Simulation summary

Formula	Space group	System	Method	Result
InAlSb2	Cm	+1% uniaxial strain along [001]	PBEsol	lattice constant a 16.58 Å; lattice constant b 4.463 Å; lattice constant c 10.78 Å; density 5.009 g/cm³; mean distance to the nearest neighbour 2.710 Å; shortest distance from Sb to its first shell of neighbours 2.648 Å
TiNb4C2N3	R-3m	-	PBE	lattice constant a 3.119 Å; lattice constant c 38.39 Å; density 7.480 g/cm³; mean distance to the nearest neighbour 2.199 Å; shortest distance from N to its first shell of neighbours 2.205 Å; longest distance from N to its first shell of neighbours 2.246 Å
MgSnGe2O4	I4mm	at 2 GPa	rev-vdW-DF2	lattice constant a 3.705 Å; lattice constant c 17.41 Å; density 4.897 g/cm³; mean distance to the nearest neighbour 2.047 Å; shortest distance from Mg to its first shell of neighbours 1.959 Å; longest distance from Mg to its first shell of neighbours 1.959 Å
TmScNiSi2 (thulium scandium nickel silicide)	C2/m	-	PBE	lattice constant a 10.02 Å; lattice constant b 4.040 Å; lattice constant c 9.608 Å; β of the conventional cell 117.7 °